interstitial H near the interface of nitrided SiO2 on 4H-SiC(11-20), 3.8 Å into the amorphous SiO2 from interface 2, bonded to 1 N at charge +1, bonded to 1 Si at charge -1 by r2SCAN meta-GGA (remark: one site in one model; one charge is only metastable; its depth differs with its charge; the same calculation in HSE06 missed its lab check) → thermodynamic transition level ε(+1/0) relative to the 4H-SiC valence band maximum 3.46 eV